Simulation summary

At the r2SCAN level, SnGa2 in I4/mmm shows a width of hyperbolic range of 0.00 eV and a mean interband ε2 from 800 to 2500 nm of 49.
According to r2SCAN, NiEu2H6 in I4/mmm has a width of hyperbolic range of 0.36 eV and a mean interband ε2 from 800 to 2500 nm of 11.
According to r2SCAN, Zr6TiSb2 in P-62m has a width of hyperbolic range of 0.00 eV and a mean interband ε2 from 800 to 2500 nm of 46.
According to r2SCAN, Al3MgLa2 in R-3m has a width of hyperbolic range of 0.00 eV and a mean interband ε2 from 800 to 2500 nm of 46.
According to r2SCAN, Ni2CaAsP in I4mm has a width of hyperbolic range of 0.00 eV and a mean interband ε2 from 800 to 2500 nm of 22.
At the r2SCAN level, PdRh6Nb5 in Immm shows a width of hyperbolic range of 0.00 eV and a mean interband ε2 from 800 to 2500 nm of 68.
According to r2SCAN, SnZnAu4Mg2 in R-3m has a width of hyperbolic range of 0.00 eV and a mean interband ε2 from 800 to 2500 nm of 54.
At the r2SCAN level, Zn7Pd4Y3 in C2/m shows a width of hyperbolic range of 0.00 eV and a mean interband ε2 from 800 to 2500 nm of 49.
According to r2SCAN, InZn2Ca4 in R-3m has a width of hyperbolic range of 0.00 eV and a mean interband ε2 from 800 to 2500 nm of 40.
At the r2SCAN level, Al3Ir2Ca2 in C2/m shows a width of hyperbolic range of 0.00 eV and a mean interband ε2 from 800 to 2500 nm of 32.
At the r2SCAN level, BiIn3Pd4Ba2 in P-4m2 shows a width of hyperbolic range of 0.00 eV and a mean interband ε2 from 800 to 2500 nm of 40.
According to r2SCAN, ZnCu12Ge3 in P4/mmm has a width of hyperbolic range of 0.00 eV and a mean interband ε2 from 800 to 2500 nm of 42.